DFT results

compound; system; method; mean Cu-O nearest-neighbour distance for bonds between added atoms and the substrate [Å]
O-adsorbed fcc Cu(100), 1 O atom per simulation cell; periodic surface cell of 102 Å²; DFT-r2SCAN; 1.97